DFT results

- SSb2Te2 [R-3m]: HSE06 with spin-orbit coupling Eg (HSE06+SOC) 0.14 eV, E_inv (HSE06, negative for inverted bands) 0.14 eV
- wurtzite InSb [P63mc]: HSE06 with spin-orbit coupling Eg (HSE06+SOC) 0.10 eV, E_inv (HSE06, negative for inverted bands) 0.10 eV
- Ag2PbS2Se [Cmc21]: HSE06 with spin-orbit coupling Eg (HSE06+SOC) 0.24 eV
- Bi2Sr2Te5 [P-3m1]: HSE06 with spin-orbit coupling Eg (HSE06+SOC) 0.05 eV, E_inv (HSE06, negative for inverted bands) -0.10 eV